Within transition-state theory on RPBE//r²SCAN+rVV10, the reaction PH3(g) → PH2* + H* (dissociative adsorption) at two neighbouring rebonded atoms at a step's foot (bare Ge and bare Ge) on otherwise H-covered Si(001)-2×1 with rebonded SB steps (4.73 nm² cell) (remark: r2SCAN+rVV10 missed its lab check on barriers) is found to have a log10[k(400 °C)/s⁻¹], starting from the adsorbed state of 10.6, a log10[k(600 °C)/s⁻¹], starting from the adsorbed state of 10.9, a log10[k(800 °C)/s⁻¹], starting from the adsorbed state of 11.2 and a log10[k(1000 °C)/s⁻¹], starting from the adsorbed state of 11.4.